Simulation summary

With r²SCAN + Boltzmann transport with a constant mean free path, we obtain for Li2Pd (P6/mmm) (r2SCAN structure) (remark: not checked against measurements; the lattice has imaginary phonons at 295 K in one or more functionals) a transverse ordinary magnetoresistance Δρ/ρ$_0$ (three-axis mean, B × mean free path = 100 T·nm) of 0.35 %, a transverse ordinary magnetoresistance Δρ/ρ$_0$ (three-axis mean, B × mean free path = 1000 T·nm) of 17 %, an orbital Δρ/ρ (B ∥ I, three-axis average, Bℓ = 100 T nm) of 0.15 % and an orbital Δρ/ρ (B ∥ I, three-axis average, Bℓ = 1000 T nm) of 6.8 %.

With HSE06 + Boltzmann transport with a constant mean free path, we obtain for YPd$_2$Sn (Fm$\bar{3}$m, cubic) (r2SCAN structure) (remark: not checked against measurements; the lattice has imaginary phonons at 295 K in one or more functionals) a transverse ordinary magnetoresistance Δρ/ρ$_0$ (three-axis mean, B × mean free path = 100 T·nm) of 1.3 %, a transverse ordinary magnetoresistance Δρ/ρ$_0$ (three-axis mean, B × mean free path = 1000 T·nm) of 36 %, an orbital Δρ/ρ (B ∥ I, three-axis average, Bℓ = 100 T nm) of 0.96 % and an orbital Δρ/ρ (B ∥ I, three-axis average, Bℓ = 1000 T nm) of 24 %.

With PBEsol + Boltzmann transport with a constant mean free path, we obtain for γ′-Cu$_3$Al (r2SCAN structure, axes a < c < b) (remark: not checked against measurements) a transverse ordinary magnetoresistance Δρ/ρ$_0$ (three-axis mean, B × mean free path = 100 T·nm) of 1.9 %, a transverse ordinary magnetoresistance Δρ/ρ$_0$ (three-axis mean, B × mean free path = 1000 T·nm) of 38 %, an orbital Δρ/ρ (B ∥ I, three-axis average, Bℓ = 100 T nm) of 0.86 % and an orbital Δρ/ρ (B ∥ I, three-axis average, Bℓ = 1000 T nm) of 16 %.

With PBEsol + Boltzmann transport with a constant mean free path, we obtain for BaNi$_2$Ge$_2$ (I4/mmm, tetragonal) (r2SCAN structure) (remark: not checked against measurements) a transverse ordinary magnetoresistance Δρ/ρ$_0$ (three-axis mean, B × mean free path = 100 T·nm) of 1.1 %, a transverse ordinary magnetoresistance Δρ/ρ$_0$ (three-axis mean, B × mean free path = 1000 T·nm) of 29 %, an orbital Δρ/ρ (B ∥ I, three-axis average, Bℓ = 100 T nm) of 0.47 % and an orbital Δρ/ρ (B ∥ I, three-axis average, Bℓ = 1000 T nm) of 7.4 %.